First-principles data

A sheet of Ge2SnF8 was studied in HSE06, where its calculated largest gap near EF equals 5.017 eV and its calculated highest occupied to lowest unoccupied eigenvalue gap equals 5.017 eV.
Within PBEsol, Re substituting for In in InBi (P4/nmm) (12.5% Re) is found to have a DOS within ~0.4 eV of EF of 0.646 states/eV per atom.
Cr2NbSe6 (C2/m) was studied in PBEsol+DMFT, where its largest paramagnetic-state d-shell local moment at long times equals 2.922 μ_B and its largest unscreened (instantaneous) d-shell local moment equals 3.216 μ_B.
A neutral Ti-on-Al antisite in TiCu2Al (P2/m) (36-atom cell, from the pure elements) was studied in r²SCAN, where its E_form equals 0.29 eV.
Within r²SCAN, Ir4Mn (I4/m) (remark: not the ground state) is found to have a net magnetic moment μ of 0.68 μB per atom.
Within r²SCAN+rVV10, a neutral Mo vacancy (V_Mo) (next to 3 Co, 10 Mo and 1 Ti) in CoMo6Ti (C2/m) (cell size N_atoms = 24) (remark: doubtful: the average over energy may be far from the value at the Fermi level itself, and can even change the other way) is found to have a DOS within ~0.4 eV of EF of 0.764 states/eV per atom.
Within HSE12s, the Ag3Au4Pd(100) surface (I4/mmm) (6.1 Å thick film) is found to have a DOS within ~0.2 eV of EF of 0.237 states/eV per atom.
the Pd2Y3(100) surface (P4/mbm) (11.5 Å thick film) was studied in r²SCAN+D3(BJ), where its E_vac − EF equals 3.33 eV.